Computed values

L12 TiAl3 (Pm-3m) by OFR2 => atomic volume 15.3 Å^3/atom
FePd4Co4 (C2/m) by MACE-MPA-0 (machine-learned potential) => atomic volume 13.3 Å^3/atom
ordered Li<sub>2</sub>S<sub>0.5</sub>Se<sub>0.5</sub> (P4/mmm, tetragonal) by PET-OMat-S+D3(BJ) (machine-learned potential) => atomic volume 15.5 Å^3/atom
Ca<sub>2</sub>ZnCdP<sub>2</sub> (P2/m, monoclinic) by PBEsol => atomic volume 22.1 Å^3/atom
Ca<sub>2</sub>Au<sub>2</sub>Zn (P4/mbm, tetragonal) by PET-MAD-S 1.6 (machine-learned potential) => atomic volume 23.4 Å^3/atom
Nb<sub>11</sub>Mo (Cmmm, orthorhombic) by r2SCAN+D3(BJ)-ATM => atomic volume 17.6 Å^3/atom
ordered PdSe<sub>0.25</sub>S<sub>0.75</sub> (P-1, triclinic) by r²SCAN => atomic volume 18.0 Å^3/atom
Ba<sub>3</sub>LaO<sub>4</sub> (C2/m, monoclinic) by PBEsol => atomic volume 19.3 Å^3/atom
Cs<sub>4</sub>BeP<sub>2</sub> (R-3m, rhombohedral) by HSE06 => atomic volume 40.9 Å^3/atom
CdHg3Se3Te (R3m) by Stillinger-Weber (force field) => atomic volume 29.4 Å^3/atom
Sr<sub>2</sub>SbBr (I4<sub>1</sub>/amd, tetragonal) by PBEsol => atomic volume 34.9 Å^3/atom
Pu<sub>2</sub>Zn<sub>3</sub>Ga (R-3m, rhombohedral) by PET-OMat-S (machine-learned potential) => atomic volume 19.2 Å^3/atom
Nb<sub>2</sub>CuSi<sub>2</sub> (Immm, orthorhombic) by r²SCAN => atomic volume 14.5 Å^3/atom
ordered Ba<sub>0.5</sub>Sr<sub>1.5</sub>Si<sub>3</sub> (Amm2, orthorhombic) by PET-OMat-S (machine-learned potential) => atomic volume 25.6 Å^3/atom
LuNiAl<sub>2</sub> (Cmcm, orthorhombic) by PBEsol => atomic volume 16.5 Å^3/atom
ZnInPSe (R3m, rhombohedral) by PBEsol => atomic volume 24.1 Å^3/atom
CaPdP (Pmc21) by r²SCAN => atomic volume 19.8 Å^3/atom
TaNbS4 (Pm) by optPBE-vdW => atomic volume 20.3 Å^3/atom
BaSrSn2O4 (Pmm2) by MACE-MPA-0 (machine-learned potential) => atomic volume 23.9 Å^3/atom
KYSiSe4 (P21) by MACE-MPA-0 (machine-learned potential) => atomic volume 29.2 Å^3/atom
Sr<sub>3</sub>Au<sub>2</sub>Sn<sub>4</sub> (C2/m, monoclinic) by optB88-vdW => atomic volume 29.6 Å^3/atom
CaCu<sub>3</sub>Si<sub>4</sub>O<sub>12</sub> (Im-3, cubic) by r²SCAN => atomic volume 8.3 Å^3/atom
Mg2ZrRh (P4mm) by PET-MAD-S 1.6 (machine-learned potential) (remark: doubtful: it relaxed to a cell whose proportions differ from the given one's by over 8%) => atomic volume 19.4 Å^3/atom
ordered Ta<sub>0.875</sub>Nb<sub>0.125</sub> (I4/mmm, tetragonal) by MACE-MPA-0 (machine-learned potential) => atomic volume 18.3 Å^3/atom
La3NiAl3Ge2 (P-62m) by PBEsol => atomic volume 21.5 Å^3/atom
CuFe<sub>2</sub>S<sub>3</sub> (Pnma, orthorhombic) by r²SCAN => atomic volume 15.3 Å^3/atom
Si<sub>2</sub>Ge (P4<sub>3</sub>2<sub>1</sub>2, tetragonal) by PBEsol => atomic volume 18.7 Å^3/atom
Hf<sub>2</sub>SnS<sub>6</sub> (P-31m, trigonal) by r2SCAN+D3(BJ) => atomic volume 22.8 Å^3/atom
CoGa<sub>2</sub> (Fm-3m, cubic) by PBEsol => atomic volume 14.5 Å^3/atom
P<sub>2</sub>S<sub>3</sub> (P2<sub>1</sub>/c, monoclinic) by r2SCAN+D3(BJ) => atomic volume 22.5 Å^3/atom
Cs<sub>2</sub>WOBr<sub>2</sub>Cl<sub>3</sub> (Fmm2, orthorhombic) by PBEsol => atomic volume 29.8 Å^3/atom
Pt<sub>2</sub>Pd<sub>5</sub> (C2/m, monoclinic) by PET-OMAD-S (machine-learned potential) => atomic volume 14.6 Å^3/atom